Calculated properties

formula  space group  case  functional  remark  result
HoB12(001) surface  Fm-3m  3.7 Å film  HSE06  -  largest spin moment on one atom 4.007 μB
Pt4Mn5Fe  Amm2  -  PBEsol  doubtful  density 13.79 g/cm³; mean distance to the nearest neighbour 2.496 Å; lattice constant a 4.288 Å; lattice constant b 2.878 Å; lattice constant c 21.68 Å; mean distance from Mn to its 12 nearest neighbours 2.665 Å
LaOCl  P4/nmm  -  HSE06  -  calculated band gap 5.62 eV
C15 NbCr2  Fd-3m  Ni substituting for Nb, 1 in 8  PBEsol  -  density of states within about 0.4 eV of the Fermi level 1.045 states/eV per atom
Ni3Pt13  Amm2  neutral nickel vacancy (next to 1 Ni and 11 Pt), 32-atom cell, Ni-rich  r2SCAN  doubtful  formation energy 1.16 eV
InGa2AlP4  P3m1  neutral P-on-Al antisite, 32-atom cell  r2SCAN  -  mean outward shift of the defect site's first shell of neighbours 0.001 Å; largest shift of a host atom 0.167 Å
Ta2Nb3VN6  P-6m2  Sn substituting for Nb (site 2 of 2), 1 in 12  r²SCAN+SOC  -  density of states within about 0.4 eV of the Fermi level 0.267 states/eV per atom
La3Ni2N3P2  I4/mmm  (100) surface, 7.5 Å film  vdW-DF3-opt2  -  density of states within about 0.2 eV of the Fermi level 0.537 states/eV per atom
Cu2LuO4  I4_1/a  neutral copper antisite on the lutetium site, 28-atom cell  PBEsol  -  density of states within about 0.4 eV of the Fermi level 0.428 states/eV per atom; spin polarisation near the Fermi level 6.64 %; net spin moment of the cell 0.665 μB; largest spin moment on one atom 0.136 μB
Ga2Au2HfLa(11-20) surface  P-6m2  4.4 Å film  HSE12s  -  work function 4.10 eV
ordered GaAs0.25Sb0.75  P-4m2  neutral arsenic self-interstitial, 32-atom cell, from the pure elements  PET-OMat-S (machine-learned potential)  -  formation energy 2.32 eV
Ti2V2O7  C2/m  -  HSE06  -  calculated widest gap near the Fermi level 2.669 eV; calculated gap between filled and empty levels 2.669 eV; largest spin moment on one atom 1.651 μB